Compound & System & Functional & Remark & A$_{iso}$(¹H) [MHz] & ¹H anisotropic hyperfine constant b (A∥ = a + 2b) [MHz] & ∫(ρ↑ − ρ↓) dV over the atom's Voronoi cell [electrons] \\
\hline
sinoite (Si$_{2}$N$_{2}$O) & complex formed by an oxygen-on-nitrogen antisite defect and a hydrogen interstitial, charge +1, spin 1/2, about C1 symmetry, nucleus: H with 2 O at 2.34 to 2.42 Å and 2 N at 2.52 to 2.53 Å, part of the defect and with the most spin & PBEsol on HSE06 geometries & this charge is never the stable one & 1315 & 1.08 & 0.819 \\